Simulation summary

crystal	space group	case	lab value	theory	result
RbGa4O(OH)3F8	P1	no spin	-	r2SCAN	crystallographic density D$_{x}$ 3.70 g/cm^3; cohesive energy 4.20 eV atom⁻¹
tetragonal Nb$_{2}$In$_{4}$Ga	P4/mbm	-	-	r2SCAN	crystallographic density D$_{x}$ 8.20 g/cm^3; cohesive energy 3.80 eV atom⁻¹; DOS at E$_{F}$ 0.42 per eV per atom
tetragonal ScAl$_{3}$N$_{4}$	I$\bar{4}$2m	-	-	r2SCAN	crystallographic density D$_{x}$ 3.32 g/cm^3; energy above the convex hull of competing phases 173 meV/atom; cohesive energy 5.84 eV atom⁻¹
rhombohedral MgHf$_{3}$C$_{2}$N$_{2}$	R$\bar{3}$m	-	-	r2SCAN	crystallographic density D$_{x}$ 10.69 g/cm^3; energy above the convex hull of competing phases 42 meV/atom; cohesive energy 7.08 eV atom⁻¹; DOS at E$_{F}$ 0.09 per eV per atom
orthorhombic LaAlN$_{2}$	Pna2$_{1}$	-	-	r2SCAN	crystallographic density D$_{x}$ 5.35 g/cm^3; energy above the convex hull of competing phases 125 meV/atom; cohesive energy 5.75 eV atom⁻¹
orthorhombic WFeAl$_{2}$Si$_{2}$	F222	-	-	r2SCAN	crystallographic density D$_{x}$ 7.36 g/cm^3; cohesive energy 5.02 eV atom⁻¹
Li2Pd2Be	I4/mmm	-	-	r2SCAN	crystallographic density D$_{x}$ 5.84 g/cm^3; energy above the convex hull of competing phases 20 meV/atom; cohesive energy 3.47 eV atom⁻¹; DOS at E$_{F}$ 0.24 per eV per atom
tetragonal Th$_{10}$Pt$_{8}$Sn$_{5}$	I4/mcm	-	-	r2SCAN	crystallographic density D$_{x}$ 12.80 g/cm^3; energy above the convex hull of competing phases 33 meV/atom; cohesive energy 6.38 eV atom⁻¹; DOS at E$_{F}$ 0.54 per eV per atom
rhombohedral Y$_{2}$Ru$_{3}$Si	R$\bar{3}$m	-	-	PBEsol	crystallographic density D$_{x}$ 8.36 g/cm^3; energy above the convex hull of competing phases 36 meV/atom; DOS at E$_{F}$ 0.93 per eV per atom
La5Ni2PtGa2Si3BrF	R3m	-	-	r2SCAN+rVV10	crystallographic density D$_{x}$ 6.59 g/cm^3; cohesive energy 5.30 eV atom⁻¹; DOS at E$_{F}$ 0.519 per eV per atom
triclinic Sc$_{3}$Ge$_{6}$SbTe$_{12}$	P$\bar{1}$	-	-	r2SCAN+rVV10	crystallographic density D$_{x}$ 5.78 g/cm^3; energy above the convex hull of competing phases 53 meV/atom
cubic molybdenum monocarbide	Fm$\bar{3}$m	-	density = 9.15 g/cm³ (fcc)	r2SCAN	crystallographic density D$_{x}$ 8.65 g/cm^3; energy above the convex hull of competing phases 319 meV/atom; cohesive energy 6.46 eV atom⁻¹; DOS at E$_{F}$ 0.58 per eV per atom
Ta4W18SbP	P4mm	-	-	PBEsol	crystallographic density D$_{x}$ 17.99 g/cm^3; energy above the convex hull of competing phases 91 meV/atom; DOS at E$_{F}$ 0.38 per eV per atom
rhombohedral Mg$_{5}$TeSe$_{3}$S	R$\bar{3}$m	-	-	r2SCAN	crystallographic density D$_{x}$ 4.09 g/cm^3; energy above the convex hull of competing phases 57 meV/atom; cohesive energy 3.51 eV atom⁻¹
monoclinic Hf$_{2}$TaNbC$_{4}$	P2/m	-	-	r2SCAN	crystallographic density D$_{x}$ 11.97 g/cm^3; energy above the convex hull of competing phases -1 meV/atom; cohesive energy 8.10 eV atom⁻¹; DOS at E$_{F}$ 0.30 per eV per atom
monoclinic Nb$_{31}$WGe$_{15}$B	Cm	-	-	r2SCAN	crystallographic density D$_{x}$ 8.54 g/cm^3; energy above the convex hull of competing phases 34 meV/atom; cohesive energy 6.15 eV atom⁻¹; DOS at E$_{F}$ 0.37 per eV per atom
orthorhombic LiBe$_{2}$BO$_{4}$	Pmn2$_{1}$	-	-	r2SCAN	crystallographic density D$_{x}$ 2.96 g/cm^3; energy above the convex hull of competing phases 7 meV/atom; cohesive energy 6.10 eV atom⁻¹
antifluorite dilithium sulfide	Fm$\bar{3}$m	-	density = 1.64 g/cm³ (cubic, 298 K), cohesive energy = 250.8 kcal/mol (antifluorite)	r2SCAN	crystallographic density D$_{x}$ 1.66 g/cm^3; energy above the convex hull of competing phases -789 meV/atom; cohesive energy 3.55 eV atom⁻¹
AuTaO3	C2/m	-	-	r2SCAN	crystallographic density D$_{x}$ 9.51 g/cm^3; energy above the convex hull of competing phases 83 meV/atom; cohesive energy 6.08 eV atom⁻¹
tetragonal CsIr$_{4}$Ga$_{2}$Sn$_{2}$	I4/mmm	-	-	r2SCAN	crystallographic density D$_{x}$ 10.82 g/cm^3; energy above the convex hull of competing phases 83 meV/atom; cohesive energy 4.83 eV atom⁻¹; DOS at E$_{F}$ 0.49 per eV per atom
orthorhombic PbGa$_{2}$O$_{4}$	Ama2	-	-	r2SCAN	crystallographic density D$_{x}$ 6.43 g/cm^3; energy above the convex hull of competing phases 1 meV/atom; cohesive energy 4.68 eV atom⁻¹
cubic MgPtTe	F$\bar{4}$3m	-	-	r2SCAN+rVV10	crystallographic density D$_{x}$ 9.08 g/cm^3; cohesive energy 4.19 eV atom⁻¹; DOS at E$_{F}$ 0.13 per eV per atom
monoclinic Bi$_{2}$Mg$_{14}$Th$_{2}$O$_{21}$	C2/m	-	-	r2SCAN+U	crystallographic density D$_{x}$ 5.86 g/cm^3; energy above the convex hull of competing phases 50 meV/atom
MgCdPtO4	P1	-	-	r2SCAN	crystallographic density D$_{x}$ 7.71 g/cm^3; energy above the convex hull of competing phases 19 meV/atom; cohesive energy 4.33 eV atom⁻¹